DFT (r2SCAN) predicts that monoclinic GaIn3Sr3 (space group C2/m, monoclinic) has a number of 4p electrons per gallium atom in filled states of 2.6 and a centre of gravity of the occupied Ga 4p states with respect to the Fermi energy of -2.33 eV.
DFT (r2SCAN) predicts that monoclinic Sn8In2Ba (space group C2/m, monoclinic) has a number of 5p electrons per barium atom in filled states of 6.0, a centre of gravity of the occupied Ba 5p states with respect to the Fermi energy of -14.65 eV, a number of 5s electrons per indium atom in filled states of 1.4, a centre of gravity of the occupied In 5s states with respect to the Fermi energy of -4.60 eV, a number of 5p electrons per indium atom in filled states of 1.6 and a centre of gravity of the occupied In 5p states with respect to the Fermi energy of -3.77 eV.
r2SCAN+rVV10 gives RbLaHgS3 (space group Cmcm) a number of 4p electrons per rubidium atom in filled states of 6.0, a band center ε_4p − E_VBM of occupied Rb states of -10.01 eV, a number of 5d electrons per lanthanum atom in filled states of 1.8, a number of 4f electrons per lanthanum atom in filled states of 0.2, a band center ε_4f − E_VBM of occupied La states of -0.78 eV and a number of 5d electrons per mercury atom in filled states of 9.9.
DFT (r2SCAN) predicts that trigonal AuAsTeO6 (space group P-31c, trigonal) has a number of 5s electrons per tellurium atom in filled states of 0.8, a centre of gravity of the occupied Te 5s states with respect to the Fermi energy of -11.87 eV, a number of 5p electrons per tellurium atom in filled states of 1.3, a centre of gravity of the occupied Te 5p states with respect to the Fermi energy of -7.44 eV, a number of 2p electrons per oxygen atom in filled states of 4.8 and a centre of gravity of the occupied O 2p states with respect to the Fermi energy of -4.70 eV.
DFT (r2SCAN) predicts that monoclinic Sc5RbS8 (space group C2/m, monoclinic) has a number of 4p electrons per rubidium atom in filled states of 6.0, a band center ε_4p − E_VBM of occupied Rb states of -10.47 eV, a number of 3d electrons per scandium atom in filled states of 1.6, a number of 3p electrons per sulfur atom in filled states of 4.8 and a band center ε_3p − E_VBM of occupied S states of -2.00 eV.
DFT (r2SCAN) gives tetragonal ordered BeSn0.5Ge0.5As2 (space group I-4, tetragonal) a number of 4s electrons per arsenic atom in filled states of 1.4, a band center ε_4s − E_VBM of occupied As states of -11.13 eV, a number of 4p electrons per arsenic atom in filled states of 3.5 and a band center ε_4p − E_VBM of occupied As states of -3.15 eV.
DFT (r2SCAN) gives Sc2PtSi2 (space group Immm) a number of 3d electrons per scandium atom in filled states of 1.9, a centre of gravity of the occupied Sc 3d states with respect to the Fermi energy of -1.92 eV, a number of 5d electrons per platinum atom in filled states of 8.9, a centre of gravity of the occupied Pt 5d states with respect to the Fermi energy of -4.45 eV, a number of 3p electrons per silicon atom in filled states of 3.1 and a centre of gravity of the occupied Si 3p states with respect to the Fermi energy of -3.73 eV.
r2SCAN+U predicts that ziesite (copper pyrovanadate) has a number of 3d electrons per copper atom in filled states of 9.1, a band center ε_3d − E_VBM of occupied Cu states of -3.09 eV, a number of 3d electrons per vanadium atom in filled states of 2.9, a band center ε_3d − E_VBM of occupied V states of -3.32 eV, a number of 2p electrons per oxygen atom in filled states of 4.9 and a band center ε_2p − E_VBM of occupied O states of -2.54 eV.
r2SCAN+rVV10 gives orthorhombic NbSr3As3O (space group Pnma, orthorhombic) a number of 2p electrons per oxygen atom in filled states of 5.0 and a band center ε_2p − E_VBM of occupied O states of -4.65 eV.
DFT (r2SCAN) gives Ca2Pd3Al (space group R-3m) a number of 4d electrons per palladium atom in filled states of 9.5, a centre of gravity of the occupied Pd 4d states with respect to the Fermi energy of -3.21 eV, a number of 3p electrons per aluminum atom in filled states of 2.5 and a centre of gravity of the occupied Al 3p states with respect to the Fermi energy of -2.74 eV.
DFT (r2SCAN) gives orthorhombic Al4PdBa (space group Pmma, orthorhombic) a number of 5p electrons per barium atom in filled states of 5.9, a centre of gravity of the occupied Ba 5p states with respect to the Fermi energy of -13.88 eV, a number of 4d electrons per palladium atom in filled states of 9.3, a centre of gravity of the occupied Pd 4d states with respect to the Fermi energy of -4.72 eV, a number of 3p electrons per aluminum atom in filled states of 2.3 and a centre of gravity of the occupied Al 3p states with respect to the Fermi energy of -3.36 eV.
DFT (r2SCAN) predicts that K3NaHf2S6 (space group C2/m) has a number of 3p electrons per potassium atom in filled states of 6.0, a band center ε_3p − E_VBM of occupied K states of -13.09 eV, a number of 5d electrons per hafnium atom in filled states of 2.5, a number of 3p electrons per sulfur atom in filled states of 5.0 and a band center ε_3p − E_VBM of occupied S states of -1.68 eV.
DFT (r2SCAN) predicts that Au2Zn2Al (space group Cmc21) has a number of 5d electrons per gold atom in filled states of 9.7, a centre of gravity of the occupied Au 5d states with respect to the Fermi energy of -5.46 eV, a number of 3d electrons per zinc atom in filled states of 10, a centre of gravity of the occupied Zn 3d states with respect to the Fermi energy of -7.83 eV, a number of 3p electrons per aluminum atom in filled states of 2.9 and a centre of gravity of the occupied Al 3p states with respect to the Fermi energy of -4.11 eV.
DFT (r2SCAN) gives monoclinic Au5Ag5Pd2 (space group C2/m, monoclinic) a number of 4d electrons per palladium atom in filled states of 9.5, a centre of gravity of the occupied Pd 4d states with respect to the Fermi energy of -2.11 eV, a number of 4d electrons per silver atom in filled states of 9.9, a centre of gravity of the occupied Ag 4d states with respect to the Fermi energy of -4.52 eV, a number of 5d electrons per gold atom in filled states of 9.8 and a centre of gravity of the occupied Au 5d states with respect to the Fermi energy of -4.23 eV.
DFT (r2SCAN) predicts that tetragonal Ir2MgSi2 (space group I4/mmm, tetragonal) has a number of 5d electrons per iridium atom in filled states of 8.2, a centre of gravity of the occupied Ir 5d states with respect to the Fermi energy of -3.74 eV, a number of 3p electrons per silicon atom in filled states of 3.0 and a centre of gravity of the occupied Si 3p states with respect to the Fermi energy of -4.81 eV.
DFT (r2SCAN) predicts that orthorhombic ZnIr3Sr3 (space group Cmcm, orthorhombic) has a number of 5d electrons per iridium atom in filled states of 8.4, a centre of gravity of the occupied Ir 5d states with respect to the Fermi energy of -2.55 eV, a number of 3d electrons per zinc atom in filled states of 10 and a centre of gravity of the occupied Zn 3d states with respect to the Fermi energy of -7.35 eV.
r2SCAN+rVV10 gives orthorhombic HfMnSe3 (space group Ama2, orthorhombic) a number of 3d electrons per manganese atom in filled states of 5.3, a band center ε_3d − E_VBM of occupied Mn states of -2.95 eV, a number of 5d electrons per hafnium atom in filled states of 2.7, a number of 4p electrons per selenium atom in filled states of 4.7 and a band center ε_4p − E_VBM of occupied Se states of -2.93 eV.
DFT (r2SCAN) predicts that rhombohedral CaSr6H12 (space group R-3, rhombohedral) has a number of 1s electrons per hydrogen atom in filled states of 1.6 and a centre of gravity of the occupied H 1s states with respect to the Fermi energy of -4.17 eV.
DFT (r2SCAN) gives rhombohedral Ga4RuNi2La (space group R-3m, rhombohedral) a number of 5d electrons per lanthanum atom in filled states of 2.1, a centre of gravity of the occupied La 5d states with respect to the Fermi energy of -1.98 eV, a number of 4f electrons per lanthanum atom in filled states of 0.1, a centre of gravity of the occupied La 4f states with respect to the Fermi energy of -1.30 eV, a number of 3d electrons per nickel atom in filled states of 8.9 and a centre of gravity of the occupied Ni 3d states with respect to the Fermi energy of -1.98 eV.
r2SCAN+rVV10 predicts that IrPdBi6 (space group R-3) has a number of 6p electrons per bismuth atom in filled states of 3.1 and a centre of gravity of the occupied Bi 6p states with respect to the Fermi energy of -2.86 eV.
r2SCAN+rVV10 gives Ac5GaTe8 (space group I-4) a number of 5s electrons per tellurium atom in filled states of 1.6, a band center ε_5s − E_VBM of occupied Te states of -10.30 eV, a number of 5p electrons per tellurium atom in filled states of 4.4 and a band center ε_5p − E_VBM of occupied Te states of -1.95 eV.
DFT (r2SCAN) predicts that LaPd2SbAs (space group P4/nmm) has a number of 4p electrons per arsenic atom in filled states of 3.5 and a centre of gravity of the occupied As 4p states with respect to the Fermi energy of -3.84 eV.
r2SCAN+rVV10 predicts that monoclinic TlSbCl4 (space group P2_1/c, monoclinic) has a number of 3p electrons per chlorine atom in filled states of 5.4 and a band center ε_3p − E_VBM of occupied Cl states of -2.04 eV.
DFT (r2SCAN) predicts that orthorhombic Al8Ir2Rh (space group Immm, orthorhombic) has a number of 4d electrons per rhodium atom in filled states of 8.5, a centre of gravity of the occupied Rh 4d states with respect to the Fermi energy of -3.30 eV, a number of 5d electrons per iridium atom in filled states of 8.2, a centre of gravity of the occupied Ir 5d states with respect to the Fermi energy of -3.74 eV, a number of 3p electrons per aluminum atom in filled states of 2.1 and a centre of gravity of the occupied Al 3p states with respect to the Fermi energy of -4.70 eV.